transition-state theory on r2SCAN+rVV10 (no better than guessing on published processes) run on bare TiN(100) versus amorphous SiO2 with 4.1 OH per nm², initial uptake of (2,4-dimethylpentadienyl)(ethylcyclopentadienyl)ruthenium after the inhibitor aniline (100 Pa; a full layer wherever it stays), precursor at 10 Pa (remark: this method missed its lab check on sticking probabilities; first steps on ideal surfaces, not a film's selectivity; one patch of a glass that a learned potential made; the limits are for a further step that takes 1 s or no time; the slab has a lower form; this approach missed its lab check on selectivity; uptake on SiO2 is rough; uptake on TiN(100) is rough) finished: lower limit of log10(uptake rate on TiN(100) / uptake rate on SiO2) at 150 °C = -64.3, upper limit of the common logarithm of the ratio of the uptake rate on the (100) surface of TiN to that on SiO2 at 150 °C = -56.6